Calculated properties

[LAK on r²SCAN geometries] amorphous In-Ga-Zn oxide (In:Ga:Zn = 1:2:1), O atom (bonded to 4 In; 2.85 Å from the defect) at an O vacancy holding one H (charge -1; as H on metal; the missing O was bonded to 2 In, 1 Ga and 1 Zn; nearest metals Zn at 1.9 Å, In at 2.3 Å, In at 2.3 Å, Ga at 2.5 Å and In at 3.4 Å) (remark: such values missed their lab check; a learned potential made the glass; it may ionize in a larger cell; metals trap two of the electrons, and in HSE06 such forms are almost never as stable as charge +1): ¹⁷O NMR quadrupolar coupling parameter C_Q = -1.34 MHz
[rev-vdW-DF2//r²SCAN+rVV10] initially bare 4H-SiC(11-20), after adsorbing 18.6 H per nm², removal of one surface atom as SiH4(g), 1.07 nm² cell (remark: not checked against measurements; a rebuilt layer, which a real surface needn't reach; an upper bound): energy of removal at the most favourable site found, using surface ligands where any are needed = 3.12 eV
[HISS] an O vacancy near the interface of Al2O3 on Ga-terminated GaAs(001), 0.1 Å into the amorphous Al2O3 from interface 1, the upper cation-terminated (001) face of GaAs against Al2O3 (remark: one site in one model; one charge is only metastable; the same calculation in HSE06 missed its lab check): defect transition level (-1/-2) above E_V of GaAs = 1.68 eV
[r2SCAN] ScAl7N8 (Cm, no. 8), Nb substituting for Sc, chemically ordered alloy: Nb–N nearest-neighbour bond length for charge 0 = 2.05 Å, Δr(Nb) from the lattice site, q = 0 = 0.22 Å, Nb–N nearest-neighbour bond length for charge -1 = 2.07 Å, Δr(Nb) from the lattice site, q = -1 = 0.25 Å
[ωB97M-V/SMD//B3LYP-D4] aqueous cleavage of the Si-H bond of Si-H at a corner of a ten-atom cage cut from silicon and capped with H, as on a (111) face (a cluster model of silicon) by acid hydrolysis with H3O⁺, 3 more waters included explicitly, 1 mol dm⁻³ etchant, proceeds directly with no adduct (remark: this method missed its lab check; probably too high, as the hydronium must stay beside the bond): free energy of activation ΔG_act (25 °C, max. rise from reactants or any prior minimum) = 188.9 kJ mol⁻¹, log₁₀(k_TST/s⁻¹) per bond (25 °C, [etchant] = 1 M) = -20.3, base-10 logarithm of the second-order rate constant per bond in L/(mol·s) from the Eyring equation at 25 °C and infinite dilution = -20.3
[r²SCAN+rVV10] HfO2:Sr,Nb (3.12 and 6.25 cat%, respectively) in the monoclinic P21/c phase, unstressed, disorder represented by a single Hf29Nb2SrO64 quasirandom cell (remark: not checked against measurements): total energy difference with respect to the polar Pca2_1 polymorph = -37.5 meV per formula unit
[r²SCAN+rVV10] short-circuited W(110)/Hf0.5Zr0.5O2(001)/W(110) capacitor with a polar Pca2_1 film, 8 cation planes thick, ordered alloy, bcc W strained to fit the film, single domain, polarization counted from cubic fluorite, with Ge in place of all the outermost cations at its top interface, polarized away from the top interface, planes counted from the interface that the polarization points away from (remark: not checked against measurements; an interface reacted): cation ⟨q_Bader⟩ in cation layer 7 = 2.67 e, cation ⟨q_Bader⟩ in cation layer 8 = 2.32 e
[LAK on r²SCAN geometries] a-InGaO (In:Ga = 1:5), O atom (bonded to 1 In and 2 Ga at 1.86 to 2.08 Å), defect-free quenched configuration #6 (remark: such values missed their lab check; a learned potential made the glass): ¹⁷O NMR quadrupolar coupling parameter C_Q = 4.73 MHz
[HSE06] hydrogen interstitial (H_i) in amorphous SnO2, site-averaged (remark: a learned potential made the glass; not checked against measurements; the RPA puts such levels lower in energy; some of its traps are shallow in r2SCAN, and may ionise in a larger cell): trap depth E_c − E_t (-/+) = -0.84 eV, (+1/-1) charge transition level below the conduction band minimum, after any downhill hop in each charge state = -0.85 eV
[HSE06] monoclinic hafnium dioxide, Lu substituting for Hf next to Sn substituting for Hf, lowest-energy configuration for each charge state (remark: the supercell may bias an open shell's anisotropy; not checked against measurements): biaxial strain coefficient of the formation energy ((001) plane, tensile strain positive) in charge state +1, Fermi energy at the valence-band maximum = -60 meV/%, linear coefficient of E_f(ε) for uniaxial stress in the [100] direction, ε > 0 in tension, charge state +1, ε_F at the VBM = -14 meV/%
[r2SCAN] magnesia, B substituting for Mg next to B substituting for Mg, charge +2, Ci symmetry, atom: the other of the defect's two B, with 3 O and 3 Mg as neighbours: on-site force constant along the stiffest axis (all other atoms fixed) = 45.2 eV/Å², self-force constant along the middle principal axis with the rest of the lattice frozen = 38.8 eV/Å², on-site IFC (softest axis, other atoms fixed) = 17.6 eV/Å²
[HSE06 on r²SCAN geometries] a-GaZnO (Ga:Zn = 5:1), Ga atom (bonded to 4 O; 3.71 Å from the defect) at an O vacancy (charge 0; the missing O was bonded to 3 Ga and 1 Zn; nearest metals Ga at 1.6 Å, Ga at 1.8 Å, Ga at 2.1 Å, Zn at 2.7 Å and Ga at 3.5 Å) (remark: such values missed their lab check; a learned potential made the glass): ⁷¹Ga C_Q = -33.5 MHz
[ωB97X-D3(BJ)] the product complex of the gas-phase ligand exchange Rh(Me-amd)(CO)2 + SiH2Cl2 → RhCl(CO)2 + SiH2ClN(C(CH3)(NCH3))(CH3), singlet; Me-amd: N,N'-dimethylacetamidinate: ΔS(298 K, 1 bar) relative to separated reactants = -178.9 J/(mol K), bond length d_Rh–Si of the additional bond between the two reacting species = 3.02 Å, Mayer bond index of the additional Rh–Si bond joining the two reactants = 0.15, Hirshfeld fragment charge (first reactant) = 0.32 e
[PBEsol on HSE06 geometries] monoclinic ZrO2 (P21/c), Hf on Zr's site next to Nb on Zr's site, charge -1, spin 1, about C1 symmetry, nucleus: O with 2 Zr at 2.14 to 2.23 Å, 1 Hf at 2.19 Å and 1 Nb at 2.23 Å, 2.23 Å from the atom with the most spin: Fermi contact hyperfine coupling a_iso of ¹⁷O = 1.99 MHz, anisotropic ¹⁷O hyperfine coupling constant b (A∥ = a + 2b) = -1.76 MHz, ¹⁷O nuclear quadrupole coupling e²Qq/h = -0.92 MHz, Voronoi atomic spin population ρ = 0.063 electrons
[r2SCAN] F_O defect in a-In-Ga-Zn-O with a cation ratio of In:Ga:Zn = 2:1:3, original O-site coordination: 1 Ga + 3 Zn at 1.87, 1.97, 2.02 and 2.20 Å, respectively (remark: a learned potential made the glass; not checked against measurements; one site in one model): Fermi level, counted upwards from the conduction band minimum, at which the ion takes two electrons and parts into a neutral O vacancy and a distant ion (charge +1) = 1.06 eV
[r2SCAN] zinc telluride (F-43m, no. 216), decohesion between adjacent (111) planes, cleaved between atomic layers 2.65 Å apart, one surface Zn-terminated and the other Te-terminated: unrelaxed E_sep (opening δ = 1.05 Å) = 0.884 J/m², unrelaxed E_sep (opening δ = 1.4 Å) = 1.174 J/m², unrelaxed E_sep (opening δ = 1.9 Å) = 1.478 J/m², unrelaxed E_sep (opening δ = 2.6 Å) = 1.701 J/m², unrelaxed E_sep (opening δ = 3.6 Å) = 1.817 J/m²
[ωB97M-V//ωB97X-D3(BJ) (ωB97X-V for some structures)] bimolecular gas-phase exchange RuHF4 + BH3 → RuH2F3 + BH2F (remark: not checked against measurements; a lower saddle may exist): ΔH≠ at T = 298 K, quartet spin surface, step 2 of 2, relative to separated reactants = -42.7 kJ mol⁻¹
[r²SCAN+rVV10] short-circuited Ir(111)/Hf0.5Zr0.5O2(111)/Ir(111) capacitor with the film in the ferroelectric Pca2_1 phase, 6 cation planes thick, ordered alloy, fcc Ir strained to fit the film, abrupt single-domain model, polarization counted from cubic fluorite, with 1 O added for each outermost cation at its top interface, polarized away from the top interface (remark: not checked against measurements): Δ(E_CBM − E_F) at the top interface relative to the stoichiometric termination = 1.16 eV
[HSE06] orthorhombic antimony(III) selenide, interstitial Ta atom (remark: the guest may have taken a host atom's site; this charge state isn't settled): Ta–Se nearest-neighbour bond length for charge +2 = 2.42 Å
[RPBE on rescaled r²SCAN geometries] NbSi2 (P6222), free-standing 1.76 nm thick (0001) film, 8 atomic layers, 300 K, current along [10-10] (remark: not checked against measurements): ballistic electrical conductance per unit width with a rigid -0.2 eV shift of the Fermi level = 8.85 G₀/nm, ballistic electrical conductance per unit width with a rigid -0.1 eV shift of the Fermi level = 8.81 G₀/nm, ballistic electrical conductance per unit width with a rigid +0.1 eV shift of the Fermi level = 9.36 G₀/nm, ballistic electrical conductance per unit width with a rigid +0.2 eV shift of the Fermi level = 9.27 G₀/nm
[rev-vdW-DF2//r²SCAN+rVV10] otherwise clean Si(001)-(2×1) surface, reaction I* + H* → HI(g) (recombinative desorption) at facing atoms of two dimer rows (Si-I and Si-H), surface cell area 2.36 nm² (remark: not checked against measurements; a state with two lone dangling bonds may have a lower, spin-polarized form): net reaction energy to the desorbed, separated products = 2.38 eV
[RPBE] Zr diffusion along the Rh(111)/Ti-terminated TiN(111) coincidence interface, 16:13 supercell match, relative rotation 13.9°, with the strain (-0.4% and -0.4%) applied to TiN (remark: the same calculation in r2SCAN missed its lab check; an idealized interface; metastable, as the host can rebuild around the defect): excess energy of the Zr_Rh–V_Rh defect complex over the most favorable Zr state there = 1.20 eV
[RPBE] Ru at the Al site in the (111)-oriented Al3Sc/TiN coincidence-lattice interface with N-terminated TiN, solute coverage 1 atom per 0.87 nm², 1:4 coincidence cell, 0° rotation, TiN strained -3.4% and -3.4% (remark: not checked against measurements; an idealized interface, with no sites tried inside the TiN): segregation energy at the most stable site, relative to a substitutional site in bulk Al3Sc (negative = favorable segregation) = -0.08 eV
[HSE06] α-aluminium oxide, Nb substituting for Al, charge 0, spin 1, about C3 symmetry, nucleus: O with 3 Al at 1.84 to 2.01 Å and 1 Nb at 2.12 Å, 2.12 Å from the atom with the most spin, mean of 3 alike: oxygen-17 hyperfine interaction tensor eigenvalue closest to zero = -0.78 MHz, intermediate-magnitude principal value of the ¹⁷O hyperfine tensor = 1.28 MHz, largest-magnitude principal value of the ¹⁷O hyperfine tensor = -3.63 MHz, A_iso^core(¹⁷O) = 0.71 MHz
[optB88-vdW on rev-vdW-DF2 geometries] diamond(111), with one H on each top C atom, ordered monolayer of the alkene C12H7F17 (C-H* + R-CH=CH2 → C-CH2CH2R*, R = 1H,1H,2H,2H-perfluorodecyl), 2.61 molecules per nm², 1 per cell (remark: this kind of calculation missed its lab check; such changes were mostly too negative): work function change upon coating (vacuum level shift, no band bending) = 0.30 eV
[HISS] Ga vacancy near the pseudomorphic Al0.5Ga0.5N/GaN(0001) interface, Ga-polar (0001) GaN/Al0.5Ga0.5N interface 1, 4.1 Å into the Al0.5Ga0.5N, site with 4 N bonds (remark: one site in one model; the same calculation in HSE06 missed its lab check): defect transition level (0/-1) above E_V of GaN = 1.68 eV, defect transition level (-1/-2) above E_V of GaN = 2.22 eV, defect transition level (-2/-3) above E_V of GaN = 2.64 eV
[r2SCAN] amorphous In-Ga-Zn oxide (In:Ga:Zn = 3:2:1), In atom (bonded to 5 O; 3.76 Å from the defect) at an O vacancy (charge +2; the missing O was bonded to 3 In and 1 Ga; nearest metals In at 2.3 Å, In at 2.4 Å, Ga at 2.4 Å, In at 2.5 Å and Ga at 3.7 Å) (remark: such values missed their lab check, which had only other elements; a learned potential made the glass): ¹¹⁵In quadrupolar coupling constant C_Q = 231 MHz, EFG tensor asymmetry = 0.81
[DD-r²SCAN] anatase TiO2 (I41/amd), Co on Ti's site, net spin 3 μB at charge +2 and 2 μB at charge +1, in a metastable form at charge +1 (remark: the same atoms are lower as another defect; the spin is unsure; the carrier changes its orbital on the way; the host also self-traps holes; from an extrapolated curve; such barriers missed their lab check, and real ones can be far lower): classical activation energy for hole capture at charge +1, from the CC diagram = 0.04 eV
[HISS] V_O–2F complex near the a-Al2O3/β-Ga2O3(-201) interface, site 1.1 Å deep in the β-Ga2O3 layer from interface 1 (remark: one site in one model; not checked against measurements): −ΔE for the capture of 2 free F atoms, with q = 0 before and after capture = 7.59 eV, binding energy (positive if bound) relative to 2 free F atoms (Fermi level at the CBM of β-Ga2O3) = 7.59 eV
[r²SCAN+rVV10] amorphous-phase InGaZnO4, reaction In-O + NH3 → In-NH2 + H-O of one molecule with one In-O bond, representative In–O bond of 2.14 Å, attacked In 6-coordinated by O, leaving O bonded to 1 Ga and 2 In at 120° and 131° to the bond, product state (remark: a learned potential made the glass; other bonds change too): distance between the attacked In and the leaving O = 3.11 Å, internuclear distance r between the attacked indium and the nitrogen of the attacking molecule = 2.17 Å, N(molecule)–H(transferred) distance = 2.47 Å, leaving O–transferred H separation = 0.98 Å
[r2SCAN] amorphous In-Ga-Zn oxide (In:Ga:Zn = 1:3:2), Ga atom (bonded to 4 O; 3.25 Å from the defect) at an O vacancy (charge 0; the missing O was bonded to 2 Ga and 1 Zn; nearest metals Ga at 1.7 Å, Ga at 1.7 Å, Zn at 2.8 Å, Ga at 3.2 Å and Ga at 3.3 Å) (remark: not checked against measurements; a learned potential made the glass; with the core hole its sign may differ): Ga 1s XPS binding energy shift (initial-state approximation) referenced to the mean of all Ga sites in the defect-free film = -0.19 eV, initial-state Ga 1s core-level binding energy shift relative to the same atom in the defect-free structure = 0.07 eV
[HSE06 on r²SCAN geometries] a-In–Ga–Zn–O with cation ratio In:Ga:Zn = 4:1:1, O atom (bonded to 4 In; 2.53 Å from the defect) at interstitial H (charge -1; as H on metal; nearest metals In at 1.8 Å, Zn at 2.0 Å, In at 2.6 Å, Ga at 3.0 Å and Ga at 3.2 Å) (remark: such values missed their lab check; a learned potential made the glass; usually not the lowest form at this charge): ¹⁷O NMR quadrupolar coupling parameter C_Q = 1.96 MHz